First-principles data

compound & symmetry & case & functional & remark & result \\
\hline
Ta3Nb5P8 & Cm & neutral Nb vacancy (site 2 of 5), 32-atom cell, from the pure elements & MACE-MPA-0 (machine-learned potential) & - & formation energy 3.07 eV \\
Al2Cu & #11 & (0 1 0)-oriented surface, 5.6 Å thick film & DFT (r2SCAN) & - & mean distance to the nearest neighbour 2.436 Å; distance between the film's outermost nuclei 4.440 Å; shortest distance between two atoms 2.394 Å \\
Ir4Cu & #87 & (1 0 1)-oriented surface, 6.4 Å thick film & vdW-DF-cx & doubtful: it includes the strain energy of another functional's geometry & surface energy 3.75 J/m² \\
Ta3Mo5 & I4mm & - & optB88-vdW & - & density of states within about 0.4 eV of the Fermi level 0.542 states/eV per atom \\
Hf2Se3Te & #10 & neutral lithium interstitial, 24 atoms per supercell, pure elements as reference & vdW-DF-cx & doubtful: it includes the strain energy of another functional's geometry & formation energy -1.53 eV \\
Cu7Zn2 & - & thin film exposing the (10-10) face, ~12 Å thick & OFR2 & - & work function 4.67 eV \\
Pb5Sn2Se2Te5 & #8 & bismuth dopant on a lead site (site 2 of 5), sublattice concentration 1/15 & DFT-PBEsol & - & calculated gap between filled and empty levels 0.000 eV \\
Nb3Te4 & P63/m & Se substituting for Te (6-fold site), 1 in 16 & BEEF-vdW & doubtful: it includes the strain energy of another functional's geometry & substitution energy -0.70 eV \\
Mg5Pt3 & #140 & (1 0 1)-oriented surface, 7.0 Å thick film & DFT (LDA) & doubtful & density of states within about 0.2 eV of the Fermi level 0.356 states/eV per atom \\
La6ZnIn & I4/mmm & (100) surface, 13.2 Å film & SOGGA & - & density of states within about 0.2 eV of the Fermi level 1.271 states/eV per atom \\
Ga2SeS & #160 & neutral selenium on the gallium site (next to 1 Ga and 3 Se), simulation box of 28 atoms & DFT (LDA) & - & net spin moment of the cell 0.963 μB; largest spin moment on one atom 0.149 μB \\
TiNiGe & #129 & tantalum dopant on a titanium site, sublattice concentration 1/8 & DFT (r2SCAN) & - & density of states within about 0.4 eV of the Fermi level 0.547 states/eV per atom \\
In5Al3Sb8 & #8 & neutral aluminum interstitial, 48 atoms per supercell, pure elements as reference & r2SCAN+rVV10 & doubtful: it includes the strain energy of another functional's geometry & formation energy 2.30 eV \\
Ga2Al2BAs5 & #160 & (11-20)-oriented surface, 5.8 Å thick film & r2SCAN+rVV10 & - & ionization potential 4.91 eV \\
OsO2Cl2 & - & neutral osmium on the chlorine site in a sheet, simulation box of 20 atoms & DFT-PBEsol & - & density of states within about 0.4 eV of the Fermi level 0.701 states/eV per atom \\
YRhAu2 & #123 & neutral rhodium on the gold site, simulation box of 32 atoms & DFT-PBEsol & doubtful & density of states within about 0.4 eV of the Fermi level 0.282 states/eV per atom \\
ScZr2Al & #123 & neutral nitrogen interstitial, 32 atoms per supercell, pure elements as reference & vdW-DF3-opt2 & doubtful: it includes the strain energy of another functional's geometry & formation energy -3.75 eV \\
BaPbAl4O8 & #6 & - & DFT (r2SCAN) & - & elastic Debye temperature 410.3 K \\
HfSTe & - & sheet & DFT (r2SCAN) & - & density of states within about 0.4 eV of the Fermi level 0.100 states/eV per atom \\
PtCu2Al & F-43m & (110) surface, 4.2 Å film & WC & - & work function 4.77 eV \\
LaLu7Si8O28 & #1 & - & DFT-PBEsol & - & bulk modulus 159 GPa \\
Hf5RhSb2 & I4/mcm & (101) surface, 9.8 Å film & DFT-PBEsol & - & surface energy 1.69 J/m² \\
MoCo3 & #139 & neutral cobalt on the molybdenum site, 32-atom supercell, Mo-rich conditions & DFT (r2SCAN) & - & formation energy -0.17 eV \\
In5Al3P5As3 & P3m1 & Se substituting for As (site 1 of 3), 1 in 9 & DFT (r2SCAN) & - & substitution energy 0.38 eV \\